Task: estimate the LAK on r2SCAN geometries result for a Ga atom (neighbours O at 1.85, 1.88, 1.90 and 1.96 Å; nearest metal Ga at 2.99 Å; 3.76 Å from the defect) at an O vacancy (charge +1; the missing O was bonded to 3 Ga; nearest metals Ga at 1.7 Å, Ga at 1.7 Å, Ga at 1.8 Å, Ga at 3.7 Å and Ga at 3.7 Å) in amorphous Ga2O3 (remark: not checked against measurements; a learned potential made the glass; the isotropic part lacks core polarization; this form is never the stable one in HSE06).
Answer: isotropic ⁶⁹Ga hyperfine coupling 105 MHz, principal ⁶⁹Ga hyperfine value (smallest in size) 100 MHz, principal ⁶⁹Ga hyperfine value (middle in size) 101 MHz and principal ⁶⁹Ga hyperfine value (largest in size) 113 MHz

Q: What does r²SCAN give for a Ga atom (neighbours O at 1.83, 1.84, 1.89 and 1.94 Å; nearest metal Ga at 2.95 Å; 4.51 Å from the defect) at an O vacancy (charge +1; the missing O was bonded to 2 In and 1 Zn; nearest metals In at 1.9 Å, In at 2.2 Å, Zn at 2.5 Å, Ga at 3.4 Å and Ga at 3.6 Å) in non-crystalline InGaZnO4 (remark: not checked against measurements; a learned potential made the glass; this method's Ga and In couplings were 30 to 70% too small in two measured radicals; the isotropic part lacks core polarization; this form is never the stable one in HSE06)?
A: The isotropic ⁶⁹Ga hyperfine coupling is 49.0 MHz, the principal ⁶⁹Ga hyperfine value (smallest in size) is 44.5 MHz, the principal ⁶⁹Ga hyperfine value (middle in size) is 44.7 MHz and the principal ⁶⁹Ga hyperfine value (largest in size) is 57.7 MHz.